DFT results

* Cd3MgZn2O6(10-10) slab (P31m), 15.2 Å film: r2SCAN+D4 (remark: doubtful: it includes the strain energy of another functional's geometry) surface energy per unit area 0.9 J/m²
* Be2Al3GaO8 (Pm), neutral O vacancy (site 6 of 8), 42-atom cell: PW91 calculated largest spacing between adjacent energy levels near the Fermi level 3.313 eV, calculated energy gap between occupied and unoccupied states 3.313 eV
* SnSiC2 (Imm2): PBEsol electronic DOS in a window of about ±0.4 eV centered on the Fermi energy 0.327 states/eV per atom
* Y2Sc3N5 (C2/m), Zr substituting for Sc (Zr_Sc) (site 1 of 2), 1 in 9: PBE calculated energy gap between occupied and unoccupied states 0.000 eV
* HfTi4S3Se7 (P3m1), P substituting for S (P_S) (site 3 of 3), 16.7% P: PBE+D3(BJ) electronic DOS in a window of about ±0.4 eV centered on the Fermi energy 0.326 states/eV per atom
* indium arsenide (InAs): HSEsol (remark: doubtful: the run may have ended in a false, metastable or unconverged electronic or spin state) calculated largest spacing between adjacent energy levels near the Fermi level 0.242 eV, calculated energy gap between occupied and unoccupied states 0.242 eV; vs experiment: band gap = 0.36 eV (sphalerite, at Γ)
* In2GaAlSb4 (Cm): LDA average volume per atom 31 Å³/atom
* AuGa2 (I4/mcm): PET-OMAD-S (machine-learned potential) E_f -0.1 eV/atom
* Ti2N2O (Cmc21), (010) surface, 9.0 Å film: PBEsol VBM depth below vacuum 4.7 eV
* Ge5SiN8 (Pm), neutral Ge vacancy (site 4 of 5), 28-atom cell: LDA M_tot per cell 4 Bohr magnetons, largest single-site spin moment (m_max) 1.089 Bohr magnetons
* gallium antimonide (GaSb), (110) facet, 6.6 Å film: PBE VBM depth below vacuum 4.6 eV; vs experiment: ionisation energy = 4.79 eV (single crystal, (110) face, 1x1 surface)
* Nb2CN (R-3m), neutral missing N atom (v_N), 28-atom cell, from the pure elements: r2SCAN+SOC (remark: doubtful: it includes the strain energy of another functional's geometry) energy of formation 1.5 eV
* rutile-type zirconia(100) slab, 9.8 Å film: PBE VBM depth below vacuum 7.5 eV
* InAl2AsSb2 (I-4m2), (100) surface, 8.6 Å film: LDA average nearest-neighbor distance ⟨dNN⟩ 2.573 Å, distance between the top and bottom atomic planes of the slab 7.127 Å, minimum interatomic distance 2.426 Å
* SrCo2P2(101) slab (I4/mmm), 3.5 Å film: r²SCAN (remark: doubtful: it includes the strain energy of another functional's geometry) surface energy per unit area 1.3 J/m²
* Na2SbNbO6 (Fm-3m): PBE static εr 48
* Li2TaNbO6 (R3), neutral missing O atom (v_O) (site 2 of 2), 40-atom cell: HSE06@PBE calculated largest spacing between adjacent energy levels near the Fermi level 4.069 eV, calculated energy gap between occupied and unoccupied states 1.129 eV
* LaYGeO5 (Pc), neutral missing Ge atom (v_Ge) (site 1 of 2), 32-atom cell: r²SCAN M_tot per cell 2 Bohr magnetons, largest single-site spin moment (m_max) 0.705 Bohr magnetons
* In3Ga3AsPSb4 (Cm): PBE+D3(BJ) calculated Eg 0.0 eV
* NaNO2 (Imm2): MACE-MPA-0+D3(BJ) (machine-learned potential) E_f -1.1 eV/atom; vs experiment: formation enthalpy = -86.6 kcal/mol (298 K)
* GeSi2N4 (Cc): HSEsol calculated largest spacing between adjacent energy levels near the Fermi level 4.973 eV, calculated energy gap between occupied and unoccupied states 4.973 eV
* orthorhombic nickel germanide(001) slab (Pnma), 11.7 Å film: SevenNet-l3i5 (machine-learned potential) surface energy per unit area 1.0 J/m²
* monoclinic arsenic triselenide, 2D sheet, 2 layers: r2SCAN+D3(BJ) calculated direct gap Eg,dir 2.020 eV; vs experiment: bulk As2Se3 (phase not stated): smallest direct gap = 2.0 eV (single crystal, 300 K, optical absorption)
* Ta2W3Mo (Cmm2): EAM (force field) (remark: without LO-TO splitting) ω_max(Γ) 239 cm^-1
* TiRu2GeO8 (Immm): LDA electronic DOS in a window of about ±0.4 eV centered on the Fermi energy 0.546 states/eV per atom, degree of spin polarisation around EF -1.30 %, largest single-site spin moment (m_max) 0.412 Bohr magnetons
* GeSiO4 (Cmmm), neutral missing Si atom (v_Si), 24-atom cell: PBE average nearest-neighbor outward relaxation at the defect site 0.134 Å, greatest distance moved by any host atom 0.203 Å
* Ti2PtNiSi2 (Pmn21): PET-OMat-S (machine-learned potential) (remark: without LO-TO splitting) ω_max(Γ) 423 cm^-1
* ZrAlN2 (P-3m1): PBE average volume per atom 11 Å³/atom
* CsTlTiF6 (P3m1): HSE06 (remark: doubtful: it includes the strain energy of another functional's geometry) ΔE_mix vs. P-3m1 Tl2TiF6 and P-3m1 Cs2TiF6 1.027 meV/atom
* HfSiO(100) slab (P4/nmm), 4.9 Å film: PBEsol (remark: doubtful) electronic DOS in a window of about ±0.2 eV centered on the Fermi energy 0.265 states/eV per atom
* Ta2BP (R-3m): revPBE electronic DOS in a window of about ±0.2 eV centered on the Fermi energy 0.371 states/eV per atom, Fermi-surface average of vF 4.549 10⁵ m/s
* FeCo4ZnO8 (R3m): MACE-MPA-0 (machine-learned potential) polycrystalline transverse sound velocity 3.223 km/s, θD^el 492.0 K